DFT results

## shorted capacitor of tetragonal (P4mm) BaTiO3 (001) between Ru(0001) electrodes, 11 cation planes thick, ending in BaO, hcp Ru strained to fit the film, single domain, at the interface that the polarization points toward
r2SCAN+rVV10 results
remark: not checked against measurements; an interface reacted
N_contacts/A for Ba(film)–Ru(electrode): 23.3 per nm²
shortest Ba(film)–Ru(electrode) distance: 3.48 Å
average Ba(film)–Ru(electrode) contact distance: 3.92 Å